First-principles data

* Cu3Au-type HfRh3: r2SCAN+D3 net magnetic moment μ 0.0 Bohr magnetons per atom
* Eu3Fe5O12 (space group Ia-3d): PBE+U net magnetic moment μ 0.7 Bohr magnetons per atom [lab value: saturation moment per atom = 0.139 μB (garnet)]
* cubic spinel cadmium chromite: SCAN (remark: in its own antiferromagnetic order) net magnetic moment μ 0.0 Bohr magnetons per atom
* orthorhombic titanium oxybromide (space group Pmmn, No. 59): r2SCANh (remark: in its own antiferromagnetic order) net magnetic moment μ 0.0 Bohr magnetons per atom
* C15 LaPt2 (space group Fd-3m, No. 227): rev-vdW-DF2 net magnetic moment μ 0.0 Bohr magnetons per atom
* cubic europium (space group Im-3m, No. 229): HSEsol (remark: in its own antiferromagnetic order) net magnetic moment μ 0.0 Bohr magnetons per atom
* β-pyrochlore CsOs2O6: SCAN (remark: in its own antiferromagnetic order) net magnetic moment μ 0.0 Bohr magnetons per atom
* ordered scheelite-type bismuth iron molybdate: r2SCAN0 (remark: in its own antiferromagnetic order) net magnetic moment μ 0.0 Bohr magnetons per atom